DFT results

Within r²SCAN+rVV10, Na3TlF6 (P21/c) is found to have a density-of-states mass of the electrons of 0.78 mₑ, a density-of-states mass of the holes of 30.14 mₑ, an electrons' least distance to the next band, among the states near their edge of 0.92 eV, an electron mass in the lightest direction of 0.79 mₑ, an electron mass in the heaviest direction of 0.82 mₑ and a distance from the electrons' edge to the other spin's of 0.00 eV.
MgLi5NaTe4 (P2_1/m) was studied in DFT-r2SCAN, where its density-of-states mass of the electrons equals 1.07 mₑ, its density-of-states mass of the holes equals 1.60 mₑ, its mean hole mass in r2SCAN equals 1.25 mₑ, its electrons' least distance to the next band, among the states near their edge equals 0.00 eV, its electron mass in the lightest direction equals 0.38 mₑ and its electron mass in the heaviest direction equals 0.89 mₑ.
Within a calculation of effective masses (r²SCAN on HSE06's structure, without spin-orbit coupling), Si3C2N6 (R-3c) is found to have a density-of-states mass of the electrons of 4.07 mₑ, a density-of-states mass of the holes of 1.95 mₑ, a mean hole mass of 1.17 mₑ, an electrons' least distance to the next band, among the states near their edge of 0.00 eV, an electron mass in the lightest direction of 0.93 mₑ and an electron mass in the heaviest direction of 2.67 mₑ.
Within DFT-r2SCAN, AlMg2LiS4 (Pmn2_1) is found to have a density-of-states mass of the electrons of 0.31 mₑ, a density-of-states mass of the holes of 2.85 mₑ, an electrons' least distance to the next band, among the states near their edge of 0.61 eV, an electron mass in the lightest direction of 0.31 mₑ, an electron mass in the heaviest direction of 0.32 mₑ and a distance from the electrons' edge to the other spin's of 0.00 eV.